Computed values

At the transition-state theory on rev-vdW-DF2//r2SCAN+rVV10 level, the reaction Ru(tmm)(CO)3 → C7H5O3Ru* + H* (by C-H scission; Ru(tmm)(CO)3 = tricarbonyl(trimethylenemethane)ruthenium) at a full inhibitor layer of thiophene (bound by thiophene → C4H4S*; 2.5 per nm²) on bare Ru(0001) (1.57 nm² cell, gas at 10 Pa) (remark: not checked against measurements; with estimated vibrations) shows a log10 of the forward rate constant from the adsorbed state (s⁻¹) at 250 °C of 2.3. According to transition-state theory on optB88-vdW//r2SCAN+rVV10, the reaction O-[C3H9Si]* + Hf(NMe2)4 → O-Hf(NMe2)3* + [C3H9Si]NMe2 (Hf(NMe2)4 = tetrakis(dimethylamido)hafnium) at a full inhibitor layer of chlorotrimethylsilane (bound by SiMe3Cl + H* → SiC3H9* + HCl; 2.5 per nm²), less one molecule per cell, on a-HfO2 slab with 6.7 surface OH per nm² (1.19 nm² cell, gas at 10 Pa) (remark: not checked against measurements; from a constrained structure, not a true saddle; one patch of a glass that a learned potential made; other bonds change too; with estimated vibrations) has a log10 of the forward rate constant from the adsorbed state (s⁻¹) at 250 °C of -2.8. At the transition-state theory on optB88-vdW//r2SCAN+rVV10 level, the reaction Ru(CO)3(dmbd·H)* + H2 → Ru(CO)2(dmbd·H)(H2)* + CO on methylated amorphous SiO2 (a model of SiOCH), with 2.8 Si-CH3 and 1.4 OH per nm², carrying the product of O-H* + Ru(dmbd)(CO)3 → O-Ru(CO)3(dmbd·H)* (1.45 nm² cell, gas at 10 Pa) (remark: not checked against measurements; one patch of a glass that a learned potential made; the ligand could probably leave far faster unaided; the saddle may be that of another motion; the slab may have a lower form; with estimated vibrations) shows a log10 of the forward rate constant from the adsorbed state (s⁻¹) at 250 °C of -1.9. At the transition-state theory on optB88-vdW//r2SCAN+rVV10 level, the reaction [CH3O3S]* + MoCl5 → Cl* + [CH3O3S]MoCl4 at a full inhibitor layer of methanesulfonic acid (bound by MeSO3H + NH2* → CH3SO3* + NH3; 3.4 per nm²) on NH2/NH-terminated amorphous Si3N4 (4.3 NH2/nm², 4.3 NH/nm²) (1.16 nm² cell, gas at 10 Pa) (remark: not checked against measurements; its edge-sharing tetrahedra may be unusually reactive; one patch of a glass that a learned potential made; the slab has a lower form; with estimated vibrations) shows a log10 of the forward rate constant from the adsorbed state (s⁻¹) at 400 °C of -3.2. According to transition-state theory on HSE06-D3(BJ)//r2SCAN+rVV10, the reaction O-H* + Mo(NtBu)2(NMe2)2 → O-Mo(NtBu)2(NMe2)* + HNMe2 (Mo(NtBu)2(NMe2)2 = bis(tert-butylimido)bis(dimethylamido)molybdenum) at a full inhibitor layer of ethanol (bound by EtOH + OH* → C2H5O* + H2O; 5.4 per nm²), less one molecule per cell, on a-Al2O3 slab with 7.2 surface OH per nm² (1.11 nm² cell, gas at 10 Pa) (remark: not checked against measurements; crowded by its periodic images; from a constrained structure, not a true saddle; one patch of a glass that a learned potential made; the slab has a lower form; the top may be a constrained point on the way into the layer; with estimated vibrations) has a log10 of the forward rate constant from the adsorbed state (s⁻¹) at 250 °C of -15.1. According to transition-state theory on rev-vdW-DF2//r2SCAN+rVV10, the reaction Ru(tmm)(CO)3 → Ru(tmm)(CO)2* + CO (Ru(tmm)(CO)3 = tricarbonyl(trimethylenemethane)ruthenium) at a full inhibitor layer of bis(dimethylamino)dimethylsilane (bound by SiMe2(NMe2)2 + H* → SiC4H12N* + C2H7N; 1.9 per nm²) on amorphous-like RuO2 layer on Ru(0001) with 3.8 surface OH per nm² (modelling Ru's native oxide) (1.57 nm² cell, gas at 10 Pa) (remark: not checked against measurements; a spectator ligand has slipped on or left its metal; from a constrained structure, not a true saddle; its electronic state is in doubt; one patch of a glass that a learned potential made; the constraint may raise the top; the true top may be higher; with estimated vibrations) has a log10 of the forward rate constant from the adsorbed state (s⁻¹) at 250 °C of -15.6. According to transition-state theory on HSE06-D3(BJ)//r2SCAN+rVV10, the reaction O-H* + MoO2Cl2 → O-MoOCl2(OH)* at a full inhibitor layer of acetic acid (bound by AcOH + OH* → C2H3O2* + H2O; 3.9 per nm²), less one molecule per cell, on a-Ta2O5 slab with 4.7 surface OH per nm² (1.27 nm² cell, gas at 10 Pa) (remark: not checked against measurements; from a constrained structure, not a true saddle; one patch of a glass that a learned potential made; the slab has a lower form; with estimated vibrations) has a log10 of the forward rate constant from the adsorbed state (s⁻¹) at 400 °C of 1.4. According to transition-state theory on optB88-vdW//r2SCAN+rVV10, the reaction MoCl5 → MoCl4* + Cl* at a full inhibitor layer of bis(dimethylamino)dimethylsilane (bound by SiMe2(NMe2)2 + H* → SiC4H12N* + C2H7N; 2.3 per nm²) on hydroxylated monoclinic ZrO2(-111), with 4.5 bridging OH per nm² (1.33 nm² cell, gas at 10 Pa) (remark: not checked against measurements; from a constrained structure, not a true saddle; the reference layer relaxed to a lower form; with estimated vibrations) has a log10 of the forward rate constant from the adsorbed state (s⁻¹) at 400 °C of -17.1. At the transition-state theory on rev-vdW-DF2//r2SCAN+rVV10 level, the reaction Mo(CO)6 → Mo(CO)5* + CO* at a full inhibitor layer of thiophene (bound by thiophene → C4H4S*; 2.7 per nm²) on bare W(110) (1.48 nm² cell, gas at 10 Pa) (remark: not checked against measurements; from a constrained structure, not a true saddle; the top may be a constrained point on the way into the layer; with estimated vibrations) shows a log10 of the forward rate constant from the adsorbed state (s⁻¹) at 250 °C of 2.8. At the transition-state theory on rev-vdW-DF2//r2SCAN+rVV10 level, the reaction Hf(NMe2)4 → Hf(NMe2)3* + NMe2* (Hf(NMe2)4 = tetrakis(dimethylamido)hafnium) at a full inhibitor layer of (dimethylamino)dimethyl(octyl)silane (bound by SiMe2(nOct)(NMe2) → SiC12H28N* + ½ H2; 1.3 per nm²) on Cu (111), bare (1.48 nm² cell, gas at 10 Pa) (remark: not checked against measurements; an unconfirmed saddle; the inhibitors move aside, over an unknown barrier; with estimated vibrations) shows a log10 of the forward rate constant from the adsorbed state (s⁻¹) at 250 °C of -3.8. At the transition-state theory on HSE06-D3(BJ)//r2SCAN+rVV10 level, the reaction NH2* + AcOH → OAc* + NH3 (AcOH = acetic acid) on NH2/NH3-terminated AlN(0001), with NH2 on 3/4 and NH3 on 1/4 of the topmost Al atoms (1.00 nm² cell, gas at 10 Pa) (remark: r2SCAN+rVV10 missed its lab check on sticking probabilities; a lower path may exist; the polar slab has an unscreened field; with estimated vibrations) shows a log10 of the forward rate constant from the adsorbed state (s⁻¹) at 250 °C of -15.4. At the transition-state theory on rev-vdW-DF2//r2SCAN+rVV10 level, the reaction Si-H* + RuCpEt(CO)2 → Si-Ru(C5H5)(CO)2* + C2H6 (RuCpEt(CO)2 = dicarbonyl(cyclopentadienyl)(ethyl)ruthenium) on H-terminated Si(100)-(2×1), one H per surface dimer atom (1.18 nm² cell, gas at 10 Pa) (remark: this method missed its lab check on sticking probabilities; a lower path may exist; with estimated vibrations) shows a log10 of the forward rate constant from the adsorbed state (s⁻¹) at 250 °C of -4.9. According to transition-state theory on rev-vdW-DF2//r2SCAN+rVV10, the reaction Mo(cht)(CO)3 → Mo(cht)(CO)2* + CO* (Mo(cht)(CO)3 = tricarbonyl(cycloheptatriene)molybdenum) at a full inhibitor layer of butylphosphonic acid (bound by BuPO3H2 → PC4H10O3* + ½ H2; 5.6 per nm²), less one molecule per cell, on bare TiN(100) (1.78 nm² cell, gas at 10 Pa) (remark: not checked against measurements; a surface atom is drawn up, over an unknown barrier; from a constrained structure, not a true saddle; its electronic state is in doubt; with estimated vibrations) has a log10 of the forward rate constant from the adsorbed state (s⁻¹) at 250 °C of -73.6. According to transition-state theory on rev-vdW-DF2//r2SCAN+rVV10, the reaction SiH2(NEt2)2 → C8H21N2Si* + H* (by C-H scission; SiH2(NEt2)2 = bis(diethylamino)silane) at a full inhibitor layer of aniline (bound by aniline → C6H6N* + ½ H2; 2.6 per nm²) on Mo (110), bare (1.54 nm² cell, gas at 10 Pa) (remark: not checked against measurements; with estimated vibrations) has a log10 of the forward rate constant from the adsorbed state (s⁻¹) at 250 °C of -12.6.